Calculated properties

| Formula | Symmetry | Case | Method | Linear-response mean-field estimate of the Curie point [K] |
|---|---|---|---|---|
| cubic Rb2CoPdF6 | No. 225 | transition: Curie | PBE+U linear response, mean field | 446 |
| CsCoFeO4 | I-4 | transition: Curie | r2SCAN linear response, mean field | 2413 |
| orthorhombic MnFeBeB | No. 26 | transition: Curie | PBE linear response, mean field | 1642 |
| cubic LiMnNiSi | No. 216 | transition: Curie | r2SCAN linear response, mean field | 1664 |
| Co3NiPtCu | C2 | transition: Curie | PBE linear response, mean field | 1365 |
| Ba2CrOsO6 | Fm-3m | transition: Curie | PBE+U linear response, mean field | 705 |
| Sr2CrOsO6 | I4/m | transition: Curie | r2SCAN linear response, mean field | 794 |
| tetragonal CsMnO2 | No. 122 | transition: Curie | r2SCAN linear response, mean field | 617 |
| rhombohedral Fe8As | No. 148 | transition: Curie | r2SCAN linear response, mean field | 2150 |
| tetragonal KBaFe2O6 | No. 123 | transition: Curie | r2SCAN linear response, mean field | 931 |
| tetragonal TiMn2Ge2 | No. 139 | transition: Curie | PBE linear response, mean field | 522 |
| Sr3Os2Tc2O12 | C2 | transition: Curie | r2SCAN linear response, mean field | 1170 |
| rhombohedral CsMnBr4 | No. 148 | transition: Curie | r2SCAN linear response, mean field | 398 |
| alpha-MnAs | - | transition: Curie | r2SCAN linear response, mean field | 783 |
| tetragonal AgMnTe2 | No. 122 | transition: Curie | PBE linear response, mean field | 457 |
| tetragonal NbMn2Co4Ge | No. 123 | transition: Curie | PBE linear response, mean field | 1224 |